Simulation summary

Ti3ZnC (Pm-3m) was studied in DFT-r2SCAN, where its G-modulus equals 117 GPa, its E-modulus equals 282 GPa, its Poisson's ratio equals 0.21, its D_calc equals 5.14 g/cc, its bulk modulus B equals 160 GPa and its universal anisotropy index A^U equals 0.23.
Zr4PdSn (P4/mcc) was studied in DFT-r2SCAN (remark: metallic, and in good metals electrons carry most of the heat), where its Pugh ratio (K/G) equals 3.23, its longitudinal sound velocity vL equals 4.70 km/s, its transverse speed of sound equals 2.20 km/s, its average speed of sound equals 2.48 km/s, its Debye temperature equals 264 K and its κ_min equals 0.65 W m⁻¹ K⁻¹.
Sr8PdBi5 (I-4) was studied in r2SCAN+rVV10, where its average volume per atom equals 36 Å3/atom.
Y8ZnIn3 (P63mc) was studied in DFT-r2SCAN, where its number of electrons in occupied 5p states per In atom equals 2.6 and its DOS-weighted average of E − EF over occupied In 5p states equals -1.76 eV.
ZnVF5 (C2/c) was studied in DFT-HSE06, where its calculated band gap Eg equals 3.8 eV.
Within DFT-r2SCAN, Lu2Mo3O12 (C2/c) is found to have a number of electrons in occupied 5d states per Lu atom of 1.1, a band center ε_5d − E_VBM of occupied Lu states of -3.05 eV, a number of electrons in occupied 4f states per Lu atom of 14, a band center ε_4f − E_VBM of occupied Lu states of -1.73 eV, a number of electrons in occupied 4d states per Mo atom of 3.4 and a band center ε_4d − E_VBM of occupied Mo states of -3.95 eV.
YbCoGe2 (Cmcm) was studied in DFT-r2SCAN, where its G-modulus equals 33.4 GPa, its E-modulus equals 90.3 GPa, its Poisson's ratio equals 0.35, its D_calc equals 8.94 g/cc, its bulk modulus B equals 98.9 GPa and its universal anisotropy index A^U equals 0.70.
MgAsS2Br (C2/m) was studied in DFT-HSE06, where its calculated band gap Eg equals 2.1 eV.
Within DFT-r2SCAN, Pd2Ga3 (P-3m1) is found to have an absorption cross section per unit volume of a small sphere in water from 400 to 700 nm of 14 μm²/μm³ and an absorption cross section per unit volume of a small sphere in water from 700 to 1350 nm of 6.6 μm²/μm³.
Within DFT-r2SCAN, YCo2Ga3 (Cmcm) is found to have a number of electrons in occupied 4d states per Y atom of 2.1, a DOS-weighted average of E − EF over occupied Y 4d states of -2.47 eV, a number of electrons in occupied 3d states per Co atom of 7.9, a DOS-weighted average of E − EF over occupied Co 3d states of -1.79 eV, a number of electrons in occupied 4s states per Ga atom of 1.1 and a DOS-weighted average of E − EF over occupied Ga 4s states of -7.03 eV.
Within DFT-r2SCAN, CsHgAlF6 (Imma) is found to have a G-modulus of 20.9 GPa, an E-modulus of 53.8 GPa, a Poisson's ratio of 0.29, a D_calc of 5.47 g/cc, a bulk modulus B of 42.0 GPa and a universal anisotropy index A^U of 0.57.
Within DFT-r2SCAN, Nb2W3 (I4/mmm) is found to have a ρλ along the worst axis of 10.8 ×10⁻¹⁶ Ω m².
TaTe2 (R-3m) was studied in r2SCAN+rVV10, where its number of electrons in occupied 5d states per Ta atom equals 4.1, its DOS-weighted average of E − EF over occupied Ta 5d states equals -2.84 eV, its number of electrons in occupied 5s states per Te atom equals 1.8, its DOS-weighted average of E − EF over occupied Te 5s states equals -11.67 eV, its number of electrons in occupied 5p states per Te atom equals 4.2 and its DOS-weighted average of E − EF over occupied Te 5p states equals -3.38 eV.
Within r2SCAN+U, Na2Co(SeO4)2·2H2O (P-1) is found to have a C45 of 0.1 GPa, a C46 of -0.1 GPa and a C56 of 3.3 GPa.
Within r2SCAN+rVV10, BiClF2 (Cmcm) is found to have a number of electrons in occupied 2p states per F atom of 5.6 and a band center ε_2p − E_VBM of occupied F states of -3.05 eV.
Within r2SCAN+rVV10, CsInP2Se7 (C2) is found to have a shortest P–Se bond length of 2.18 Å, a shortest In–Se bond length of 2.73 Å and a shortest Cs–Se bond length of 3.63 Å.
Y3Ni2Sn4 (C2/m) was studied in DFT-r2SCAN, where its EFG Vzz (Ni) equals 1.01 ×10²¹ V/m², its electric field gradient asymmetry η at the nickel nucleus equals 0.61, its Ni quadrupolar coupling constant CQ (absolute value) equals 3.97 MHz and its position of the highest-frequency peak in the nickel NQR spectrum equals 2.11 MHz.
Within DFT-r2SCAN, YCo2GeB (I4mm) is found to have an average volume per atom of 13 Å3/atom.
Li4BeN2 (R-3m) was studied in DFT-r2SCAN, where its EFG Vzz (Be) equals -1.73 ×10²¹ V/m², its electric field gradient asymmetry η at the beryllium nucleus equals 0.00, its Be quadrupolar coupling constant CQ (absolute value) equals 2.22 MHz, its position of the highest-frequency peak in the beryllium NQR spectrum equals 1.11 MHz, its EFG Vzz (N) equals -0.98 ×10²¹ V/m² and its electric field gradient asymmetry η at the nitrogen nucleus equals 0.00.
Y6Ag5Ga (Cmmm) was studied in DFT-r2SCAN, where its number of electrons in occupied 4d states per Y atom equals 2.1, its DOS-weighted average of E − EF over occupied Y 4d states equals -1.99 eV, its number of electrons in occupied 4d states per Ag atom equals 9.7, its DOS-weighted average of E − EF over occupied Ag 4d states equals -5.26 eV, its number of electrons in occupied 4s states per Ga atom equals 1.2 and its DOS-weighted average of E − EF over occupied Ga 4s states equals -6.32 eV.
Within DFT-r2SCAN, Mn6Co5Pt (Immm) is found to have a D(EF) with spin-orbit interaction of 0.75 per eV per atom and a spin-orbit-corrected cohesive energy E_coh of 4.19 eV atom⁻¹.
Within DFT-r2SCAN, Zr2ZnAl (P4/mmm) is found to have an absorption cross section per unit volume of a small sphere in water from 400 to 700 nm of 16 μm²/μm³ and an absorption cross section per unit volume of a small sphere in water from 700 to 1350 nm of 6.2 μm²/μm³.
Within DFT-r2SCAN, Li2Sr8B20O36(B2O5)(OH)2 (P-1) is found to have an EFG Vzz (Li) of 0.193 ×10²¹ V/m², an electric field gradient asymmetry η at the lithium nucleus of 0.43, a Li quadrupolar coupling constant CQ (absolute value) of 0.187 MHz, a position of the highest-frequency peak in the lithium NQR spectrum of 0.096 MHz, an EFG Vzz (H) of 4.45 ×10²¹ V/m² and an electric field gradient asymmetry η at the hydrogen nucleus of 0.04.
Within DFT-r2SCAN, YFe4Sb12 (Im-3) is found to have a number of electrons in occupied 5p states per Sb atom of 3.3 and a DOS-weighted average of E − EF over occupied Sb 5p states of -3.29 eV.